Simulation summary

DFT (r2SCAN) predicts that Sc2InAlN4 (R3m) (+2.25% biaxial strain in the (0001) plane) has a unit-cell edge length a of 3.216 Å, a unit-cell parameter c of 30.46 Å, a ρ of 5.255 g cm⁻³, an average nearest-neighbor distance of 2.224 Å, a shortest N–X distance (X in the first shell) of 2.151 Å and a d_max from N to its first coordination shell of 2.341 Å.
hybrid DFT (HSE06) predicts that AgGaSe2 (P-4m2) has a calculated smallest direct gap of 0.907 eV. In the lab, AgGaSe2 (I-42d) shows a band gap of 1.83 eV.
DFT (PBEsol) gives TiRuNiAl (F-43m) a bulk modulus B0 of 203 GPa.
hybrid DFT (HSE06) gives PbZnS2 (R-3m) a calculated bandgap energy of 0.71 eV.